DFT results

* cobalt silicide Co₂Si (No. 225), ε_biax = -1% in the (001) plane: DFT-PBEsol density of electronic states g(E) within roughly 0.2 eV on either side of the Fermi level 1.424 states/eV per atom, average v_F 3.016 10⁵ m/s, spin polarization ratio near the Fermi energy -35.46 %, maximum site-projected spin moment 0.256 μ_B, strain energy 2.200 meV/atom, avg. in-plane stress (+ = tension) -3.058 GPa
* Ta-Ru-Al compound TaRuAl (No. 63): HISS density of electronic states g(E) within roughly 0.2 eV on either side of the Fermi level 0.232 states/eV per atom
* Mo-Cu compound MoCu (No. 38): DFT (r2SCAN) density of electronic states g(E) within roughly 0.2 eV on either side of the Fermi level 0.583 states/eV per atom
* barium tantalum oxide Ba₂TaO₄ (No. 139), at 6 gigapascals: DFT-PBEsol density of electronic states g(E) within roughly 0.2 eV on either side of the Fermi level 0.278 states/eV per atom
* Sb₃GaS₄Te₂ (No. 8), at the lattice parameters of In₃GaS₄Te₂: SOGGA density of electronic states g(E) within roughly 0.2 eV on either side of the Fermi level 0.160 states/eV per atom
* L21 MnFe₂Si: MVS density of electronic states g(E) within roughly 0.2 eV on either side of the Fermi level 0.928 states/eV per atom, average v_F 3.221 10⁵ m/s, spin polarization ratio near the Fermi energy -40.49 %, maximum site-projected spin moment 2.650 μ_B
* PtTe (R-3m), -2.4% uniaxial strain along [1-100]: r2SCAN+rVV10 density of electronic states g(E) within roughly 0.2 eV on either side of the Fermi level 0.444 states/eV per atom, average v_F 8.245 10⁵ m/s
* WPtRu (P4/nmm): DFT (LDA) density of electronic states g(E) within roughly 0.2 eV on either side of the Fermi level 0.588 states/eV per atom